WC predicts that LiCo$_2$P$_2$ (I4/mmm, no. 139) (at the lattice parameters of MgCo$_2$P$_2$) has a density of states within about 0.2 eV of the Fermi level of 0.596 states/eV per atom.

DFT-LDA predicts that Cu$_2$Al$_3$ (P$\bar{3}$m1, no. 164) has a density of states within about 0.2 eV of the Fermi level of 0.258 states/eV per atom.

HSEsol+SOC gives SrPt$_3$Si$_2$ (P6/mmm, no. 191) (remark: doubtful) a density of states within about 0.2 eV of the Fermi level of 0.343 states/eV per atom.

GGA-PBEsol predicts that CrB (Cmcm) (+0.75% shear strain between [001] and [010]) has a density of states within about 0.2 eV of the Fermi level of 0.664 states/eV per atom, a mean Fermi velocity of 3.426 10⁵ m/s, an energy relative to the unstrained cell of 0.340 meV/atom and a shear stress of 1.790 GPa.

DFT-LDA predicts that Mo$_2$RuNi (P4/mmm, no. 123) has a density of states within about 0.2 eV of the Fermi level of 0.632 states/eV per atom and a mean Fermi velocity of 5.051 10⁵ m/s.

r²SCAN gives InGa4As2Sb3 (R3m) (-0.75% uniaxial strain along [0001]) a density of states within about 0.2 eV of the Fermi level of 0.026 states/eV per atom, an energy relative to the unstrained cell of 0.522 meV/atom and a uniaxial stress, positive in tension of -0.807 GPa.

HISS predicts that ZrPtCuAl (F-43m) has a density of states within about 0.2 eV of the Fermi level of 0.176 states/eV per atom and a mean Fermi velocity of 4.211 10⁵ m/s.

GGA-PBEsol gives PdPtH$_6$ (R$\bar{3}$, no. 148) a density of states within about 0.2 eV of the Fermi level of 0.134 states/eV per atom.

GGA-PBEsol predicts that LaYTe2N6 (Amm2) has a density of states within about 0.2 eV of the Fermi level of 0.307 states/eV per atom.

HSE predicts that NbAu3 (Pmmn) has a density of states within about 0.2 eV of the Fermi level of 0.254 states/eV per atom.

MS1 predicts that La$_2$NiCu (Amm2, no. 38) (at the lattice parameters of La$_2$PdCu) has a density of states within about 0.2 eV of the Fermi level of 0.949 states/eV per atom and a mean Fermi velocity of 3.272 10⁵ m/s.

GGA-PBEsol gives IrPt (I4$_1$/amd, no. 141) a density of states within about 0.2 eV of the Fermi level of 1.145 states/eV per atom, a mean Fermi velocity of 4.481 10⁵ m/s, a Drude plasma energy (mean over directions) of 7.369 eV, a Drude plasma energy (in the basal plane) of 8.074 eV, a Drude plasma energy (along c) of 5.702 eV and a resistivity times mean free path, ρλ (mean over directions) of 5.449 10⁻¹⁶ Ω m².

GGA-PBEsol gives BaPdGe$_3$ (I4mm, no. 107) (2 GPa) a density of states within about 0.2 eV of the Fermi level of 0.372 states/eV per atom.

HSE predicts that ScAgGa (P-6m2) (+0.75% uniaxial strain along [1-100]) has a density of states within about 0.2 eV of the Fermi level of 0.485 states/eV per atom, a mean Fermi velocity of 5.633 10⁵ m/s, an energy relative to the unstrained cell of 0.538 meV/atom and a uniaxial stress, positive in tension of 1.128 GPa.

AM05 predicts that PtNiCoAl3 (P4mm) has a density of states within about 0.2 eV of the Fermi level of 0.495 states/eV per atom.

r²SCAN gives LaGa6Pd (P4/mmm) (remark: doubtful) a density of states within about 0.2 eV of the Fermi level of 0.275 states/eV per atom.

r²SCAN gives CrFe$_2$Ni (P4/mmm, no. 123) (2.5 GPa) (remark: doubtful) a density of states within about 0.2 eV of the Fermi level of 0.379 states/eV per atom, a mean Fermi velocity of 3.891 10⁵ m/s, a spin polarisation near the Fermi level of -80.67 % and a largest spin moment on one atom of 3.051 μB.

DFT-LDA predicts that 2H-NbS$_2$ (under uniaxial strain of +1% in the [11$\bar{2}$0] direction) has a density of states within about 0.2 eV of the Fermi level of 0.924 states/eV per atom, an energy relative to the unstrained cell of 1.004 meV/atom and a uniaxial stress, positive in tension of 1.739 GPa.

r²SCAN predicts that MoPt2-type WPt$_2$ (under uniaxial strain of -0.75% in the [100] direction) has a density of states within about 0.2 eV of the Fermi level of 0.532 states/eV per atom, a mean Fermi velocity of 5.916 10⁵ m/s, an energy relative to the unstrained cell of 1.011 meV/atom and a uniaxial stress, positive in tension of -2.991 GPa.

GGA-PBEsol predicts that Ti$_4$NiPd (Cmmm, no. 65) has a density of states within about 0.2 eV of the Fermi level of 0.668 states/eV per atom, a shear modulus (Hill average) of 66.65 GPa, a Young's modulus (Hill average) of 174.9 GPa, a Poisson's ratio (Hill average) of 0.312, a longitudinal speed of sound in a polycrystal of 6.063 km/s and a transverse speed of sound in a polycrystal of 3.170 km/s.

AM05 predicts that InGaTe (P3m1) (-1% uniaxial strain along [0001]) has a density of states within about 0.2 eV of the Fermi level of 0.321 states/eV per atom and a mean Fermi velocity of 7.799 10⁵ m/s.

GGA-PBEsol gives SrCaAuAl (Amm2, no. 38) a density of states within about 0.2 eV of the Fermi level of 0.845 states/eV per atom, a mean Fermi velocity of 4.009 10⁵ m/s, a shear modulus (Hill average) of 12.93 GPa, a Young's modulus (Hill average) of 34.49 GPa, a Drude plasma energy (mean over directions) of 4.121 eV and a resistivity times mean free path, ρλ (mean over directions) of 14.43 10⁻¹⁶ Ω m².

SCAN+rVV10 predicts that Ti$_5$Rh$_4$Al (P4/mmm, no. 123) has a density of states within about 0.2 eV of the Fermi level of 1.051 states/eV per atom.

DFT-LDA predicts that Ge$_3$PbC$_4$ (Pm, no. 6) has a density of states within about 0.2 eV of the Fermi level of 0.215 states/eV per atom.

rVV10 predicts that GaSbSeTe2 (C2/m) has a density of states within about 0.2 eV of the Fermi level of 0.116 states/eV per atom.

HSE03 predicts that HfTiAg (P4/nmm, no. 129) has a density of states within about 0.2 eV of the Fermi level of 0.520 states/eV per atom.

WC predicts that RhSn$_2$ (Fm$\bar{3}$m, no. 225) ((001) biaxial strain, ε$_∥$ = +2%, ε$_⊥$ = 0) has a density of states within about 0.2 eV of the Fermi level of 0.419 states/eV per atom, a mean Fermi velocity of 7.872 10⁵ m/s, an energy relative to the unstrained cell of 12.56 meV/atom and a mean in-plane stress, positive in tension of 4.464 GPa.

r2SCAN+SOC gives Hf2N (I41/amd) a density of states within about 0.2 eV of the Fermi level of 0.414 states/eV per atom and an energy relative to the P-3m1 structure of 44.53 meV/atom.

r2SCAN+rVV10 predicts that Cd5Ag (P-6m2) (remark: doubtful) has a density of states within about 0.2 eV of the Fermi level of 0.184 states/eV per atom.

r2SCAN+rVV10 gives 1T-MnSe$_2$ (+1.5% (0001) biaxial strain) a density of states within about 0.2 eV of the Fermi level of 0.268 states/eV per atom, a mean Fermi velocity of 4.733 10⁵ m/s, a spin polarisation near the Fermi level of 77.83 %, a largest spin moment on one atom of 3.492 μB, an energy relative to the unstrained cell of 3.035 meV/atom and a mean in-plane stress, positive in tension of 1.515 GPa. Experimentally, unstrained MnSe2 (cubic, Pa-3) has an ordered moment of 5 μB (for Mn, 4.2 K).

LDA (VWN) predicts that WFe$_3$Si$_2$ (P4/mmm, no. 123) (under uniaxial strain of -0.75% in the [100] direction) has a density of states within about 0.2 eV of the Fermi level of 0.558 states/eV per atom.

r2SCAN+D4 gives LaBr2 (R3m) (+2.4% biaxial strain in the (0001) plane) (remark: doubtful: the average over energy may be far from the value at the Fermi level itself, and can even change the other way) a density of states within about 0.2 eV of the Fermi level of 1.527 states/eV per atom.